Computed values

DFT-LDA run on ScGaAl2P4(110) (P4/mmm), slab thickness = 5.2 Å (remark: doubtful: it includes the strain energy of another functional's geometry) finished: surface energy = 0.7 J/m²
GGA-PBEsol run on Al3GaP3As (Amm2) finished: computed band gap = 1.1 eV
DFT-LDA run on rubidium bromide (P4/mmm), with +1% equibiaxial strain applied parallel to (001) finished: lattice constant a = 4.007 Å, lattice constant c = 3.954 Å
GGA-PBE run on Mn2NiZn (P4/mmm) finished: lowest optical phonon at the zone centre (negative if imaginary) = 153.7 cm⁻¹